Q: What does DFT-PBE give for orthorhombic ZrO2 (zirconium oxide) [Pca2_1] (remark: doubtful: it includes the strain energy of another functional's geometry)?
A: The E − E(P21/c) is 24.43 meV per atom.

Task: estimate the DFT (r2SCAN) result for trigonal WNbS2Se2 [P3m1] (remark: doubtful: it includes the strain energy of another functional's geometry).
Answer: enthalpy of formation -0.92 eV per atom